Task: estimate the LC-ωPBE-D3(BJ)/SMD//B3LYP-D4 result for HF-induced splitting of In(OH)F(H$_2$O)-NHIn(OH)$_2$(H$_2$O) (InN model cluster) at its In–N bond with H$_3$O⁺ as co-reactant under aqueous conditions (3 further explicit waters, etchant at 1 mol/L, its parts already together, a path on which the metal first binds the new group) (remark: this method missed its lab check; the change with temperature is unreliable; the metal has fewer neighbors than in many solids, so may react far more easily than its film; the metal may hold too few waters; ωB97M-V's barriers on metals are below measured ones; forms with a further bridge, which can be much lower, were left out).
Answer: log10 of the pseudo-first-order Eyring rate constant per bond in s⁻¹ at 80 °C and 1 mol/L preassociated etchant 1.0

Q: What does rev-vdW-DF2 give for the reaction H2O2* → OOH* + H* on Ir(111) precovered with 1.9 (EtCp) per nm² (1.61 nm² cell) (remark: not checked against measurements; an adsorbed state may be short-lived)?
A: The ΔE$_r$ (each adsorbed species calculated separately) is -0.07 eV.

Task: estimate the r2SCAN with a full core hole result for an O atom (neighbours Zn at 1.96 Å (which has 5 O), In at 2.10 Å (6 O), In at 2.22 Å (6 O)) in amorphous In-Ga-Zn-O (In:Ga:Zn = 3:1:2) (defect-free, quenched sample 6, 1 eV broadening, energy scale calibrated to ZnO's measured peak) (remark: not checked against measurements; a learned potential made the glass).
Answer: O K-edge absorption cross section at the 1st of 3 peaks 0.85 Mb, O K-edge XAS peak cross-section (peak 2 of 3) 0.59 Mb and O K-edge absorption cross section at the 3rd of 3 peaks 0.69 Mb

Q: What does transition-state theory with Eckart tunneling on PW6B95-D3(BJ)//ωB97X-D3(BJ) give for the gas-phase abstraction RuF5 + CH3 → RuF4 + CH3F (remark: not checked against measurements; overstated, as the saddle lies below the reactants)?
A: The log₁₀[k$_∞$(100 °C)/(cm³ molec⁻¹ s⁻¹)] is -9.5, the log₁₀[k$_∞$(200 °C)/(cm³ molec⁻¹ s⁻¹)] is -10.1, the log₁₀[k$_∞$(300 °C)/(cm³ molec⁻¹ s⁻¹)] is -10.6 and the log₁₀[k$_∞$(400 °C)/(cm³ molec⁻¹ s⁻¹)] is -10.9.

Task: estimate the r2SCAN+rVV10 result for the etch step (*Si)3CH + CF3(g) → (*Si)3C• + CHF3(g) (CF3• taking H) on H-terminated 4H-SiC(000$\bar{1}$) (one H per surface C atom) (0.98 nm² cell) (remark: on the hexagonally stacked one of this polytype's two terraces).
Answer: C-H distance at the transition state (a bond that the reaction forms) 1.49 Å, scissile C–H bond length in the transition structure 1.24 Å and lower limit on the imaginary-mode frequency ν$_i$ at the saddle point 831 cm-1

Task: estimate the r2SCAN molecular dynamics result for the recoil ejection of W from the surface of initially clean W(110) with 1.2 H atoms added per nm² (kick along the outward normal to the W atom, which has 10 W-W and 1 W-H bonds to the surface and lies 1.10 Å below the highest atom, 0.85 nm² cell at 0 K, one trajectory after a recoil of 11.1 eV).
Answer: highest force resisting the escape of W from the surface 3.88 eV/Å, outward normal displacement of W at peak force 1.62 Å, trajectory angle to the surface normal upon detachment of the tungsten 12 degrees, E$_∥$ of W as it clears the surface 0.03 eV, slab kinetic energy as the W atom clears the surface 0.29 eV and max. displacement in the slab as the W gets clear 0.37 Å

Task: estimate the PBE0-D3(BJ)/SMD//B3LYP-D4 result for Ge–N bond breaking by HF$_2$⁻(aq) in the GeF$_3$-NH$_2$ cluster model of an oxidized Ge nitride surface (3 further explicit waters, etchant at 1 mol/L, a second alternative to the lowest path found, associative path) (remark: this method missed its lab check; rough, as a constrained structure stands in for a saddle).
Answer: Δ‡G at 25 °C (greatest increase from the reactants or any preceding local minimum) 87.4 kJ mol⁻¹

Task: estimate the DFT (r2SCAN) result for Be on Ga's site next to Sn on Ga's site in zinc-blende GaAs in F-43m (charge 0) (remark: such values missed their lab check, which had only other elements; one k-point can split like atoms by about 0.3 eV).
Answer: Ga 2p ΔBE (initial state, defective minus perfect crystal, 2-atom average at 4.4 Å from the defect center) -0.06 eV, Ga 2p ΔBE (initial state, defective minus perfect crystal, 4-atom average at 5.2 Å from the defect center) -0.08 eV, defect-induced change in the 2p binding energy of one gallium atom 5.9 Å from the center of the defect (initial-state model, relative to the perfect crystal) -0.10 eV and defect-induced change in the 2p binding energy of one gallium atom 6.1 Å from the center of the defect (initial-state model, relative to the perfect crystal) 0.11 eV

Task: estimate the r2SCAN+rVV10 result for a gain peak (mostly the umbrella of CH3 bonded to C) in the infrared difference spectrum (after less before, reacting groups only, field normal to the surface, 20 cm-1 line width) of the step Si-H* + Hf(NEt2)4 → Si-Hf(NEt2)3* + HNEt2 on Si(100)-(2×1):H with one H bonded to each Si of every dimer (1.2 nm² cell) (remark: the product may have lower forms).
Answer: harmonic vibrational frequency 1379 cm-1

Q: What does r2SCAN+rVV10 give for the band of the antisymmetric Si-Cl stretch of Cl bonded to Si (3 modes per cell) at the reacting site after the step O-SiMe3* + Si2Cl6 → O-Si(SiCl3)Cl2* + SiMe3Cl (earlier: SiMe3(NMe2) binds at O-H and loses NMe2 as HNMe2; SiCl3 = trichlorosilyl) on α-cristobalite SiO2(101) with 4.9 single silanols per nm² (1.6 nm² cell) (remark: such values missed their lab check in r2SCAN+rVV10; the product may have lower forms)?
A: The intensity-weighted harmonic frequency ΣI_iω_i/ΣI_i is 595 cm-1 and the harmonic frequency with H replaced by D is 592 cm-1.

Task: estimate the rev-vdW-DF2 result for the reaction HI* → H* + I* on Ru(0001) precovered with 6.9 CH3 per nm² (1.02 nm² cell) (remark: the saddle has no imaginary mode on a rigid slab; the saddle is mainly another motion than the bond's breaking).
Answer: TS I···H distance (bond cleavage) 1.71 Å, Bader charge on the adsorbate in the transition state (net) 0.12 e and change in forward activation energy on including zero-point energy -0.01 eV

Task: estimate the LAK with a full core hole on r2SCAN geometries result for an O atom (neighbours Ga at 1.81 Å (which has 4 O), Ga at 1.92 Å (3 O), In at 2.12 Å (5 O); 2.17 Å from the defect) at an O vacancy (charge 0; the missing O was bonded to 4 Ga; nearest metals Ga at 1.3 Å, Ga at 1.6 Å, Ga at 2.3 Å, Ga at 2.3 Å and Ga at 3.4 Å) in a-InGaO (In:Ga = 1:5) (1 eV broadening, energy scale calibrated to ZnO's measured peak) (remark: not checked against measurements; a learned potential made the glass).
Answer: O K-edge absorption cross section at the 1st of 3 peaks 0.97 Mb, O K-edge XAS peak cross-section (peak 2 of 3) 0.97 Mb and O K-edge absorption cross section at the 3rd of 3 peaks 0.30 Mb